DFT results

* ThAl12 (I4/mmm), (310) surface: r2SCAN meta-GGA surface energy 1.06 J/m²